Computed values

## geikielite (MgTiO3) in R-3, (0001) surface, 13.9 Å film
DFT-LDA results
remark: doubtful: it includes the strain energy of another functional's geometry
surface energy: 1.3 J/m2

## rhombohedral PbCdSSe(11-20) surface in R3m, no. 160, 8.3 Å film
PET-MAD-S 1.6 (machine-learned potential) results
surface energy: 0.3 J/m2

## hexagonal CaLiAs(10-10) surface in P-62m, no. 189, 12.4 Å film
GGA-PBE results
surface energy: 0.9 J/m2

## fcc Ru(001) surface, 16.9 Å film
GGA-PBE results
remark: doubtful: it includes the strain energy of another functional's geometry
surface energy: 3.0 J/m2

## InSn in P63/mmc, (10-10) surface, 4.0 Å film
r²SCAN results
surface energy: 0.5 J/m2

## rhombohedral ScHgGaO4(11-20) surface in R3m, no. 160, 5.0 Å film
GGA-PBEsol results
surface energy: 0.6 J/m2

## cotunnite (PbCl2), (010) face, 9.0 Å film
DFT-LDA results
remark: doubtful: it includes the strain energy of another functional's geometry
surface energy: 0.4 J/m2

## PbSnO2 in R3m, (11-20) surface, 7.6 Å film
DFT-LDA results
surface energy: 0.0 J/m2